Task: estimate the SCAN result for Cu2Al3 (P-3m1).
Answer: density of states N(E) averaged over approximately E$_{F}$ ± 0.2 eV 0.227 states/eV per atom